- Au2GaSn2 in Cmc21, +1.2% uniaxial strain along [010]: r²SCAN longest distance from Ga to its first shell of neighbours 2.755 Å, mean transverse strain -0.470 %
- C18H10F2N2O4 in P-1: r2SCAN+D3(BJ) density of states within about 0.4 eV of the Fermi level 0.087 states/eV per atom